Computed values

Q: What does r2SCAN0 give for Zr2BrCl3I4 [P1, #1] (remark: doubtful: it includes the strain energy of another functional's geometry)?
A: The ΔH_mix relative to ZrBr2I2 (C2/c) and ZrCl2I2 (C2/c) is 0.417 meV per atom.